Calculated properties

monoclinic HfO2 in P21/c, interstitial N, net spin 1 μB at charge +2 and 0 μB at charge +1; DFT (r2SCAN) (remark: the host also self-traps holes; such energies were too low in their lab check); vertical photoionization energy (hole release from charge +2) 3.19 eV